Computed values

Y3NiPt2Zn3 in P-62m was studied in PBEsol+SOC, where its ρ (I ∥ a) at room temperature equals 78 μΩ cm and its ρ<sub>c</sub>(300 K) equals 32 μΩ cm.